{"compound": "barium tin fluoride (Ba₂SnF₈)", "space_group": "C2/m", "method": "r²SCAN", "second-order elastic constant C44 [GPa]": 9.2, "second-order elastic constant C55 [GPa]": 32.8, "second-order elastic constant C66 [GPa]": 4.4, "second-order elastic constant C15 [GPa]": -6.5, "second-order elastic constant C25 [GPa]": 11.4, "second-order elastic constant C35 [GPa]": 2.2}
{"compound": "V-Co-Al compound VCo₆Al₅", "space_group": "Cmmm", "method": "r²SCAN", "second-order elastic constant C44 [GPa]": 144, "second-order elastic constant C55 [GPa]": 147, "second-order elastic constant C66 [GPa]": 81.3}
{"compound": "gallium aluminum carbide (GaAl₂C)", "space_group": "P6₃/mmc", "method": "r²SCAN", "second-order elastic constant C11 [GPa]": 269, "second-order elastic constant C12 [GPa]": 78.3, "second-order elastic constant C13 [GPa]": 21.2, "second-order elastic constant C33 [GPa]": 260, "second-order elastic constant C44 [GPa]": 23.1}
{"compound": "Mg14NiCrO16", "space_group": "Pmmm", "method": "r²SCAN+U", "second-order elastic constant C11 [GPa]": 303, "second-order elastic constant C12 [GPa]": 108, "second-order elastic constant C13 [GPa]": 108, "second-order elastic constant C22 [GPa]": 323, "second-order elastic constant C23 [GPa]": 90.0, "second-order elastic constant C33 [GPa]": 282}
{"compound": "Nb₂SiTe₄", "space_group": "P2₁/c", "method": "r²SCAN+rVV10", "second-order elastic constant C11 [GPa]": 151, "second-order elastic constant C12 [GPa]": 38.6, "second-order elastic constant C13 [GPa]": 9.1, "second-order elastic constant C22 [GPa]": 150, "second-order elastic constant C23 [GPa]": 12.6, "second-order elastic constant C33 [GPa]": 36.7}
{"compound": "Sc-Ni-Ir-In compound ScNiIrIn", "space_group": "F-43m", "method": "r²SCAN", "second-order elastic constant C11 [GPa]": 162, "second-order elastic constant C12 [GPa]": 159, "second-order elastic constant C44 [GPa]": 85.2}
{"compound": "Pd-In compound PdIn", "space_group": "P2₁3", "method": "r²SCAN", "second-order elastic constant C11 [GPa]": 178, "second-order elastic constant C12 [GPa]": 97.1, "second-order elastic constant C44 [GPa]": 33.7}
{"compound": "ordered VI₁.₅Br₀.₅", "space_group": "C2/m", "method": "r²SCAN+U+rVV10", "second-order elastic constant C44 [GPa]": 14.4, "second-order elastic constant C55 [GPa]": 14.8, "second-order elastic constant C66 [GPa]": 13.0, "second-order elastic constant C15 [GPa]": -6.1, "second-order elastic constant C25 [GPa]": -3.8, "second-order elastic constant C35 [GPa]": -10.8}
{"compound": "lanthanum gold oxide (La₂AuO₄)", "space_group": "Cmce", "method": "r²SCAN", "second-order elastic constant C11 [GPa]": 157, "second-order elastic constant C12 [GPa]": 61.4, "second-order elastic constant C13 [GPa]": 62.0, "second-order elastic constant C22 [GPa]": 265, "second-order elastic constant C23 [GPa]": 117, "second-order elastic constant C33 [GPa]": 266}
{"compound": "dysprosium tungsten oxide (Dy₂W₃O₁₂)", "space_group": "C2/c", "method": "r²SCAN", "second-order elastic constant C46 [GPa]": 2.5}
{"compound": "Nb-Co-Ga compound NbCo₆Ga₅", "space_group": "Cmmm", "method": "r²SCAN", "second-order elastic constant C44 [GPa]": 102, "second-order elastic constant C55 [GPa]": 111, "second-order elastic constant C66 [GPa]": 54.7}
{"compound": "Li₃VO₄·8H₂O", "space_group": "P1", "method": "r²SCAN+rVV10", "second-order elastic constant C44 [GPa]": 13.1, "second-order elastic constant C55 [GPa]": 11.9, "second-order elastic constant C66 [GPa]": 13.2, "second-order elastic constant C14 [GPa]": 1.6, "second-order elastic constant C15 [GPa]": 0.2, "second-order elastic constant C16 [GPa]": 0.3}
{"compound": "Ca8AgGa2", "space_group": "C2/m", "method": "r²SCAN", "second-order elastic constant C46 [GPa]": 2.1}
{"compound": "Fe-Co-Ni compound FeCoNi₂", "space_group": "P4/mmm", "method": "r²SCAN", "second-order elastic constant C11 [GPa]": 255, "second-order elastic constant C12 [GPa]": 214, "second-order elastic constant C13 [GPa]": 157, "second-order elastic constant C33 [GPa]": 323, "second-order elastic constant C44 [GPa]": 138, "second-order elastic constant C66 [GPa]": 190}
{"compound": "NiTi2S4", "space_group": "C2/m", "method": "r²SCAN", "second-order elastic constant C11 [GPa]": 141, "second-order elastic constant C12 [GPa]": 32.3, "second-order elastic constant C13 [GPa]": 48.3, "second-order elastic constant C22 [GPa]": 174, "second-order elastic constant C23 [GPa]": 43.9, "second-order elastic constant C33 [GPa]": 151}
{"compound": "Cr-Ru-Zn compound CrRuZn₂", "space_group": "P4mm", "method": "r²SCAN", "second-order elastic constant C11 [GPa]": 210, "second-order elastic constant C12 [GPa]": 108, "second-order elastic constant C13 [GPa]": 129, "second-order elastic constant C33 [GPa]": 178, "second-order elastic constant C44 [GPa]": 109, "second-order elastic constant C66 [GPa]": 123}
{"compound": "Ca₃TeSe₂", "space_group": "Immm", "method": "r²SCAN+rVV10", "second-order elastic constant C11 [GPa]": 92.2, "second-order elastic constant C12 [GPa]": 17.4, "second-order elastic constant C13 [GPa]": 38.0, "second-order elastic constant C22 [GPa]": 110, "second-order elastic constant C23 [GPa]": 17.2, "second-order elastic constant C33 [GPa]": 91.8}
{"compound": "Mg8In3", "space_group": "C2/m", "method": "r²SCAN", "second-order elastic constant C11 [GPa]": 70.7, "second-order elastic constant C12 [GPa]": 30.1, "second-order elastic constant C13 [GPa]": 30.8, "second-order elastic constant C22 [GPa]": 78.1, "second-order elastic constant C23 [GPa]": 28.6, "second-order elastic constant C33 [GPa]": 73.1}
{"compound": "scandium titanium phosphide (Sc₂TiP₃)", "space_group": "C2/m", "method": "r²SCAN", "second-order elastic constant C11 [GPa]": 212, "second-order elastic constant C12 [GPa]": 58.1, "second-order elastic constant C13 [GPa]": 74.1, "second-order elastic constant C22 [GPa]": 213, "second-order elastic constant C23 [GPa]": 74.5, "second-order elastic constant C33 [GPa]": 197}
{"compound": "scandium manganese platinum germanide (Sc₃Mn₂PtGe₃)", "space_group": "Amm2", "method": "r²SCAN", "second-order elastic constant C44 [GPa]": 71.1, "second-order elastic constant C55 [GPa]": 84.5, "second-order elastic constant C66 [GPa]": 76.9}
{"compound": "Nb3Mo2Ir", "space_group": "Cmmm", "method": "r²SCAN", "second-order elastic constant C44 [GPa]": 83.3, "second-order elastic constant C55 [GPa]": 86.1, "second-order elastic constant C66 [GPa]": 153}
{"compound": "Ca6Pt2In", "space_group": "Immm", "method": "r²SCAN", "second-order elastic constant C11 [GPa]": 61.3, "second-order elastic constant C12 [GPa]": 26.8, "second-order elastic constant C13 [GPa]": 24.0, "second-order elastic constant C22 [GPa]": 57.1, "second-order elastic constant C23 [GPa]": 25.6, "second-order elastic constant C33 [GPa]": 71.3}
{"compound": "Ti-Fe-Pt compound Ti₂FePt", "space_group": "P4/mmm", "method": "r²SCAN", "second-order elastic constant C11 [GPa]": 216, "second-order elastic constant C12 [GPa]": 134, "second-order elastic constant C13 [GPa]": 141, "second-order elastic constant C33 [GPa]": 253, "second-order elastic constant C44 [GPa]": 71.7, "second-order elastic constant C66 [GPa]": 60.1}
{"compound": "Cr3Co", "space_group": "Pm-3n", "method": "r²SCAN", "second-order elastic constant C11 [GPa]": 314, "second-order elastic constant C12 [GPa]": 39.4, "second-order elastic constant C44 [GPa]": 90.1}
{"compound": "V-Zn compound V₃Zn₄", "space_group": "P2₁/m", "method": "r²SCAN", "second-order elastic constant C44 [GPa]": 84.5, "second-order elastic constant C55 [GPa]": 85.6, "second-order elastic constant C66 [GPa]": 45.6, "second-order elastic constant C15 [GPa]": 3.8, "second-order elastic constant C25 [GPa]": 20.9, "second-order elastic constant C35 [GPa]": -34.6}
{"compound": "Cu-Au-Zn compound CuAu₂Zn₃", "space_group": "Cmmm", "method": "r²SCAN", "second-order elastic constant C44 [GPa]": 50.3, "second-order elastic constant C55 [GPa]": 64.7, "second-order elastic constant C66 [GPa]": 29.2}
{"compound": "Fe-Ga compound FeGa₅", "space_group": "I4/mcm", "method": "r²SCAN", "second-order elastic constant C11 [GPa]": 145, "second-order elastic constant C12 [GPa]": 40.2, "second-order elastic constant C13 [GPa]": 50.6, "second-order elastic constant C33 [GPa]": 172, "second-order elastic constant C44 [GPa]": 30.3, "second-order elastic constant C66 [GPa]": 51.4}
{"compound": "ordered ScTe₀.₇₅Se₀.₂₅", "space_group": "Cmmm", "method": "r²SCAN", "second-order elastic constant C11 [GPa]": 117, "second-order elastic constant C12 [GPa]": 26.6, "second-order elastic constant C13 [GPa]": 71.5, "second-order elastic constant C22 [GPa]": 153, "second-order elastic constant C23 [GPa]": 31.6, "second-order elastic constant C33 [GPa]": 109}
{"compound": "Ca3Mn3N5", "space_group": "P-1", "method": "r²SCAN", "second-order elastic constant C11 [GPa]": 165, "second-order elastic constant C12 [GPa]": 86.5, "second-order elastic constant C13 [GPa]": 54.3, "second-order elastic constant C22 [GPa]": 174, "second-order elastic constant C23 [GPa]": 72.4, "second-order elastic constant C33 [GPa]": 174}
{"compound": "CrB-type SrGe", "space_group": "Cmcm", "method": "r²SCAN", "second-order elastic constant C44 [GPa]": 27.5, "second-order elastic constant C55 [GPa]": 44.8, "second-order elastic constant C66 [GPa]": 26.5}
{"compound": "La-Ni-Ag compound La₄Ni₃Ag", "space_group": "Pmm2", "method": "r²SCAN", "second-order elastic constant C11 [GPa]": 68.6, "second-order elastic constant C12 [GPa]": 37.9, "second-order elastic constant C13 [GPa]": 51.1, "second-order elastic constant C22 [GPa]": 74.5, "second-order elastic constant C23 [GPa]": 49.9, "second-order elastic constant C33 [GPa]": 71.3}
{"compound": "Li₄SiO₄", "space_group": "Cmcm", "method": "r²SCAN", "second-order elastic constant C44 [GPa]": 65.3, "second-order elastic constant C55 [GPa]": 55.9, "second-order elastic constant C66 [GPa]": 52.4}